First-principles data

Ga4Al2P3Sb2As (space group Cm) by PBEsol (remark: doubtful: it includes the strain energy of another functional's geometry) => energy of mixing from Ga4Al2P3As3 and Ga4Al2P3Sb3 in the Cm structure 1.102 meV/atom